Calculated properties

Crystal & Case & Functional & Remark & Result \\
\hline
interstitial H near the interface of SiO2 on Si0.75Ge0.25(110) strained to Si & 9.5 Å into the Si0.75Ge0.25 from interface 2, bonded to 2 Si at charge +1, bonded to 1 Si at charge -1 & hybrid DFT (HSE06) & one site in one model; a metastable level; this method missed its lab check & vertical level above valence band of Si0.75Ge0.25 (charge +1 to 0) 0.82 eV; relaxation energy after the vertical transition (charge +1 to 0) 0.08 eV; vertical level above valence band of Si0.75Ge0.25 (charge 0 to +1) 0.67 eV; relaxation energy after the vertical transition (charge 0 to +1) 0.07 eV; mass-weighted displacement ΔQ between the charge states (+1/0) 1.3 amu^½ Å \\
Pt on Si's site near the interface of pseudomorphic Si0.75Ge0.25 on Si(001) & 2.1-Å depth into Si$_{0.75}$Ge$_{0.25}$ relative to interface 1, bonded to 4 Si atoms & hybrid DFT (HSE06) & one site in one model; one charge is only metastable & vertical level above valence band of Si0.75Ge0.25 (charge +2 to +1) -0.10 eV; relaxation energy after the vertical transition (charge +2 to +1) 0.09 eV; mass-weighted displacement ΔQ between the charge states (+2/+1) 1.6 amu^½ Å \\